Simulation summary

monoclinic Na5HClF3 [Cm]
functional: SevenNet-0+D3(BJ) (machine-learned potential)
bulk modulus: 33 GPa